{"formula": "orthorhombic ordered Mo0.75W0.25S2", "sg": "Imm2", "case": "+1.5% uniaxial deformation along [001], cell otherwise fixed", "xc": "PBE+D3(BJ)", "directional harmonic mean hole mass ⟨1/m_h*⟩⁻¹ [m0]": 0.674, "E_strained − E_unstrained [meV per atom]": 2.591, "uniaxial stress (+ tensile, − compressive) [GPa]": 3.381}
{"formula": "cubic potassium thioantimonate", "sg": "I-43m", "xc": "AM05", "directional harmonic mean hole mass ⟨1/m_h*⟩⁻¹ [m0]": 1.587}
{"formula": "InAlN2", "sg": "P3m1", "case": "+1.5% biaxial strain in the (0001) plane", "xc": "PBE", "directional harmonic mean hole mass ⟨1/m_h*⟩⁻¹ [m0]": 0.389, "E_strained − E_unstrained [meV per atom]": 5.468, "half-trace of the in-plane stress tensor (compression negative) [GPa]": 4.294}
{"formula": "α-cristobalite SiO2", "sg": "P41212", "case": "at 3 GPa", "xc": "PBE+D3(BJ)-ATM", "directional harmonic mean hole mass ⟨1/m_h*⟩⁻¹ [m0]": 2.025}
{"formula": "rhombohedral AlLaO6Sc2", "sg": "R3", "xc": "MS2", "remark": "doubtful", "directional harmonic mean hole mass ⟨1/m_h*⟩⁻¹ [m0]": 2.044}
{"formula": "tetragonal CuLi2O2Rb", "sg": "I4mm", "xc": "PBEsol", "remark": "doubtful", "directional harmonic mean hole mass ⟨1/m_h*⟩⁻¹ [m0]": 2.401}
{"formula": "sillimanite (Al2SiO5)", "sg": "Pnma", "case": "+0.8% biaxial strain in the (100) plane", "xc": "PBEsol", "directional harmonic mean hole mass ⟨1/m_h*⟩⁻¹ [m0]": 2.439, "E_strained − E_unstrained [meV per atom]": 1.197, "half-trace of the in-plane stress tensor (compression negative) [GPa]": 2.431}
{"formula": "In2SiGeO7", "sg": "Cm", "xc": "PBE", "remark": "doubtful", "directional harmonic mean hole mass ⟨1/m_h*⟩⁻¹ [m0]": 2.373}